We ran rev-vdW-DF2 on trigonal Hf<sub>3</sub>VSe<sub>7</sub>Te in P3m1 and found that its mass per unit volume is 7.196 g/cm3, its nearest-neighbor distance averaged over all atoms is 2.648 Å, its a is 3.692 Å, its unit-cell parameter c is 24.76 Å and its mean distance d<sub>avg</sub> of the 6 nearest atoms from the V site is 2.637 Å.

When HfNbW2Si2 in Amm2, no. 38 is calculated with hybrid DFT (HSE06), the calculated energy band gap is 0.00 eV.